We ran transition-state theory on optB88-vdW//r2SCAN+rVV10 on SiH3(NSi2H6) adsorbed on SiOCH, modeled as methylated amorphous SiO2 with 2.8 Si-CH3 and 1.4 OH per nm² (simulation cell cross-section 1.45 nm²) (remark: not checked against measurements; one patch of a glass that a learned potential made; the slab may have a lower form) and found that its molecular desorption activation energy from the local Arrhenius slope at 250 °C is 0.66 eV, its log10 of the rate coefficient for molecular desorption in s⁻¹ at 150 °C is 8.8, its log10 of the rate coefficient for molecular desorption in s⁻¹ at 250 °C is 10.3, its log10 of the rate coefficient for molecular desorption in s⁻¹ at 350 °C is 11.3 and its log10 of the rate coefficient for molecular desorption in s⁻¹ at 450 °C is 12.0.